With r²SCAN+rVV10, we obtain for NO adsorbate on bixbyite Y₂O₃(111) bearing 3.1 bridging F per nm² from fluorination (coverage 0.52 per nm², intact) a Bader charge on the adsorbate (net, positive for electron loss) of -0.15 e, a change in vacuum level on adsorption of 0.03 eV and an absolute Hirshfeld spin moment of the adsorbate of 0.94 Bohr magnetons.

With PBEsol on HSE06 geometries, we obtain for Ti_Hf in hafnon (HfSiO₄) (charge +1, spin 1/2, about C1 symmetry, nucleus: O with 1 Si at 1.65 Å, 1 Ti at 2.08 Å and 1 Hf at 2.32 Å, 2.63 Å from the atom with the most spin) an a_iso(¹⁷O) of -5.09 MHz, a ¹⁷O anisotropic HFCC A_aniso (A∥ = A_iso + 2A_aniso) of -4.19 MHz, a ¹⁷O quadrupolar coupling constant C_Q of 3.63 MHz and a Voronoi atomic spin population ρ of 0.026 electrons.

Calculations on P_Si–As_Si in 4H-SiC (in its lowest form at each charge) with DD-r²SCAN (remark: the pair may not be bound; not checked against measurements) yield a relaxation volume of the defect with charge +2, electron chemical potential at the VBM of -0.5 Å3, a V_rel (q = +2, E_F = CBM) of 0.5 Å3, a gradient of formation energy against tensile biaxial strain, (001) plane, charge +2, p-type limit (E_F at VBM) of -52 meV/%, a lowest slope of formation energy vs. tensile strain among defect orientations, uniaxial stress along [100], charge +2, Fermi level at the valence band maximum of -22 meV/% and a formation energy change per unit tensile strain under [100] uniaxial stress, highest value over orientations, q = +2, E_F at the valence band maximum of -19 meV/%.

With r2SCAN meta-GGA, we obtain for Se_O in alpha-Ga₂O₃ (R3̄c) a no. of unpaired electrons for defect charge +6 of 0.0, a no. of unpaired electrons for defect charge +5 of 1, a no. of unpaired electrons for defect charge +4 of 0.0, a no. of unpaired electrons for defect charge 0 of 0.0 and a local magnetic moment on the Se atom in charge state +5, within its PAW sphere of 0.41 Bohr magnetons.

With r2SCAN meta-GGA, we obtain for Al_Ni at the CSL interface between NiAl(110) and wurtzite AlN(0001̄) with N termination of the AlN (one antisite atom per 0.93 nm², matched at 8:11 surface cells, rotated by 12.4°, AlN strained by 3.7% and -2.7%) (remark: not checked against measurements; an idealized interface, with no sites tried inside the AlN) a segregation energy at the most stable site, relative to a substitutional site in bulk NiAl (negative = favorable segregation) of -2.23 eV.

Calculations on V_In–F_O in bixbyite In₂O₃ (on the In site with 6 O neighbours at a mean 2.19 Å, net spin 1 μB at charge -1 and 0 μB at charge -2) with HSE06 hybrid DFT (remark: one charge is never the lowest (negative U); the host also self-traps holes; from an extrapolated curve; such barriers missed their lab check, and real ones can be far lower) yield an E_b,p (classical, CC diagram, q = -2 before capture) of 0.21 eV.

With RPBE//rev-vdW-DF2, we obtain for CH3CHOH adsorbed on Ru(0001) precovered with 1.9 (MeCp) per nm² (1.59 nm² cell) (remark: the same calculation in rev-vdW-DF2 missed its lab check on clean surfaces) a formation energy taking CH₄(g), H₂O(g) and H₂(g) as reference states of 2.73 eV.

With HSE06 on r²SCAN geometries, we obtain for a Ga atom (bonded to 6 O; 2.78 Å from the defect) at interstitial H (charge -1; as a hydroxyl; nearest metals Ga at 2.4 Å, In at 2.5 Å, In at 2.6 Å, Ga at 2.6 Å and Ga at 2.8 Å) in a-InGaO (In:Ga = 1:1) (remark: such values missed their lab check; a learned potential made the glass; it may ionize in a larger cell; metals trap two of the electrons, and in HSE06 such forms are almost never as stable as charge +1; includes a lasting rearrangement of the glass) a ⁷¹Ga QCC (C_Q) of -17.0 MHz.

Calculations on an In atom (bonded to 6 O at 2.17 to 2.28 Å) in a-InZnO (In:Zn = 5:1) (defect-free, quenched sample 6) with LAK on r²SCAN geometries (remark: such values missed their lab check, which had only other elements; a learned potential made the glass) yield a ¹¹⁵In NMR quadrupolar coupling parameter C_Q of 129 MHz.

Calculations on fluorine trapped by the nitrogen vacancy in MoN (Pnma) with PBEsol on rescaled r²SCAN geometries (remark: not checked against measurements) yield a log10 of the vacancy concentration per host atom required to trap 50% of the F at 100 °C of -52.1, a log10 of the vacancy concentration per host atom required to trap 50% of the F at 400 °C of -29.3 and a log10 of the vacancy concentration per host atom required to trap 50% of the F at 800 °C of -18.7.

With ωB97M-V/SMD//B3LYP-D4, we obtain for the aqueous cleavage of the Si-C bond of Si(OH)3-CH2OH (a cluster model of a low-k film, as made or after a plasma) by HF2⁻ (3 further explicit waters, etchant at 1 mol/L, associative path) (remark: this method missed its lab check) a relative Gibbs energy of the pre-reactive complex (25 °C, separated reactants as zero) of 9.0 kJ mol⁻¹.

With r²SCAN molecular dynamics, we obtain for the recoil ejection of H2O from the surface of initially bare α-quartz SiO2(0001), closed by siloxane bridges, then modified (added HF: 7.0 per nm²) (kick along the outward normal to the group H2O as a whole, which has no covalent bonds to the surface and whose O lies 0.60 Å below the highest atom, 1.44 nm² cell at 0 K, one trajectory after a recoil of 0.8502 eV) (remark: may be off, as the trajectory didn't conserve energy well) a H₂O displacement along the outward normal at t = 17.8 fs of 0.52 angstrom, a H₂O displacement along the outward normal at t = 37.3 fs of 1.03 angstrom, a H₂O displacement along the outward normal at t = 59.8 fs of 1.53 angstrom and a H₂O displacement along the outward normal at t = 85.3 fs of 2.01 angstrom.

Calculations on V_O in theta-Al₂O₃ (on the O site with 3 Al neighbours at a mean 1.79 Å, net spin 1 μB at charge +1 and 0 μB at charge 0, in a metastable form at charge +1) with HISS + one-dimensional multiphonon theory with HSE06 coupling (remark: one charge is never the lowest (negative U); such values missed their lab check badly, and real capture can be far faster) yield a hole capture cross-section σ_p at 300 K via direct multiphonon emission, defect charge q = 0 before capture of 8.3e-20 cm².

Calculations on a Zn atom (bonded to 4 O; 3.18 Å from the defect) at interstitial H (charge -1; as a hydroxyl; nearest metals Zn at 2.3 Å, Zn at 2.4 Å, Zn at 2.7 Å, In at 2.7 Å and In at 3.0 Å) in a-InZnO (In:Zn = 2:1) with HSE06 on r²SCAN geometries (remark: such values missed their lab check; a learned potential made the glass; it may ionize in a larger cell; metals trap two of the electrons, and in HSE06 such forms are almost never as stable as charge +1) yield an electric quadrupole interaction constant C_Q(⁶⁷Zn) of 13.0 MHz.

Calculations on a Ga atom (bonded to 4 O; 3.70 Å from the defect) at interstitial H (charge +1; as a hydroxyl; nearest metals Ga at 2.4 Å, Zn at 2.7 Å, Ga at 2.8 Å, Zn at 2.8 Å and Ga at 3.4 Å) in a-GaZnO (Ga:Zn = 1:1) with r2SCAN meta-GGA (remark: not checked against measurements; a learned potential made the glass; without the cell's charged background, about 0.2 eV higher per unit of positive charge; with the core hole its sign may differ) yield an initial-state Ga 1s binding energy relative to the average for gallium in the defect-free film of 0.28 eV and an initial-state Ga 1s core-level shift (CLS) from the same atom's binding energy in the pristine structure of 0.15 eV.

Calculations on V_O–Mg_Hf in ordered Hf₀.₅Zr₀.₅O₂ (Pc) (polar orthorhombic phase, Hf and Zr in alternate (001) planes, charge +1, spin 1/2, on the O site with 2 Hf and 1 Zr at a mean 2.11 Å, about C1 symmetry, nucleus: O with 2 Zr at 2.03 to 2.29 Å and 1 Hf at 2.11 Å, 2.55 Å from the atom with the most spin) with PBEsol on HSE06 geometries (remark: this charge is never the stable one) yield an a_iso(¹⁷O) of -10.4 MHz, a ¹⁷O anisotropic HFCC A_aniso (A∥ = A_iso + 2A_aniso) of -23.2 MHz, a ¹⁷O quadrupolar coupling constant C_Q of 1.92 MHz and a Voronoi atomic spin population ρ of 0.148 electrons.